Computed values

| crystal | system | theory | remark | result |
|---|---|---|---|---|
| a-HfO2 slab with 6.7 surface OH per nm² | dichlorobis(cyclopentadienyl)hafnium adsorbed on a full inhibitor layer of acetic acid (bound by AcOH + OH* → C2H3O2* + H2O; 6.7 per nm²), 1.19 nm² periodic slab model | transition-state theory on ωB97M-V//r2SCAN+rVV10 | not checked against measurements; one patch of a glass that a learned potential made; with estimated vibrations | kB T² d ln k_des/dT for molecular desorption at 250 °C 0.95 eV; decadic logarithm of the molecular desorption rate constant in s⁻¹ at 150 °C 6.3; decadic logarithm of the molecular desorption rate constant in s⁻¹ at 250 °C 8.5; decadic logarithm of the molecular desorption rate constant in s⁻¹ at 350 °C 9.9 |
| a-SiO2 slab with 4.1 surface OH per nm² | tris(tert-butoxy)(hydroxy)silane adsorbed, 1.45 nm² periodic slab model | transition-state theory on r2SCAN+rVV10 | not checked against measurements; one patch of a glass that a learned potential made; the slab has a lower form | kB T² d ln k_des/dT for molecular desorption at 250 °C 1.45 eV; log10 of the desorption prefactor of the molecularly adsorbed species in s⁻¹ at 250 °C 19.8; decadic logarithm of the molecular desorption rate constant in s⁻¹ at 150 °C 2.5; decadic logarithm of the molecular desorption rate constant in s⁻¹ at 250 °C 5.8; decadic logarithm of the molecular desorption rate constant in s⁻¹ at 350 °C 8.0; decadic logarithm of the molecular desorption rate constant in s⁻¹ at 450 °C 9.6 |
| a-Si3N4 with 4.3 NH2/nm² and 4.3 NH/nm² | bis(ethylcyclopentadienyl)ruthenium adsorbed on a full inhibitor layer of butylamine (bound by BuNH2 → C4H11N*; 1.7 per nm²), less one molecule per cell,, 1.16 nm² periodic slab model | transition-state theory on r2SCAN+rVV10 | not checked against measurements; one patch of a glass that a learned potential made; the slab has a lower form; with estimated vibrations | kB T² d ln k_des/dT for molecular desorption at 250 °C 0.93 eV; log10 of the desorption prefactor of the molecularly adsorbed species in s⁻¹ at 250 °C 18.2; decadic logarithm of the molecular desorption rate constant in s⁻¹ at 150 °C 7.1; decadic logarithm of the molecular desorption rate constant in s⁻¹ at 250 °C 9.3; decadic logarithm of the molecular desorption rate constant in s⁻¹ at 350 °C 10.7 |
| clean (0001) facet of Ru | dicarbonyl(cyclopentadienyl)cobalt adsorbed on a full inhibitor layer of acetylacetone (enol) (bound by Hacac → C5H7O2* + ½ H2; 2.5 per nm²), less one molecule per cell,, 1.57 nm² periodic slab model | transition-state theory on rev-vdW-DF2//r2SCAN+rVV10 | not checked against measurements; with estimated vibrations | kB T² d ln k_des/dT for molecular desorption at 250 °C 0.57 eV; decadic logarithm of the molecular desorption rate constant in s⁻¹ at 150 °C 10.3; decadic logarithm of the molecular desorption rate constant in s⁻¹ at 250 °C 11.7; decadic logarithm of the molecular desorption rate constant in s⁻¹ at 350 °C 12.5 |
| clean TiN(100) | MoO2Cl2 adsorbed on a full inhibitor layer of butylamine (bound by BuNH2 → C4H10N* + ½ H2; 5.6 per nm²), 1.78 nm² periodic slab model | transition-state theory on optB88-vdW//r2SCAN+rVV10 | not checked against measurements; it binds more strongly between the inhibitors; with estimated vibrations | kB T² d ln k_des/dT for molecular desorption at 400 °C 0.56 eV; decadic logarithm of the molecular desorption rate constant in s⁻¹ at 250 °C 11.0; decadic logarithm of the molecular desorption rate constant in s⁻¹ at 400 °C 12.2; decadic logarithm of the molecular desorption rate constant in s⁻¹ at 550 °C 13.0 |
| clean (110) facet of W | dichlorobis(cyclopentadienyl)hafnium adsorbed on a full inhibitor layer of (dimethylamino)trimethylsilane (bound by SiMe3(NMe2) → SiC5H14N* + ½ H2; 2.0 per nm²), less one molecule per cell,, 1.48 nm² periodic slab model | transition-state theory on optB88-vdW//r2SCAN+rVV10 | not checked against measurements; with estimated vibrations | kB T² d ln k_des/dT for molecular desorption at 250 °C 1.74 eV; decadic logarithm of the molecular desorption rate constant in s⁻¹ at 150 °C -2.0; decadic logarithm of the molecular desorption rate constant in s⁻¹ at 250 °C 2.0; decadic logarithm of the molecular desorption rate constant in s⁻¹ at 350 °C 4.7 |